Within HSEsol, LiBa24Sb6I29 [Cm] is found to have a calculated band gap of 0.68 eV.
GaHf7Ge15AsO48 [P1] was studied in HSE, where its calculated band gap equals 4.36 eV.
Within HSE, Hg2GeSiP4 [I-4] is found to have a calculated band gap of 1.43 eV.
LaTaO4 [P21] was studied in HSE, where its calculated band gap equals 4.98 eV.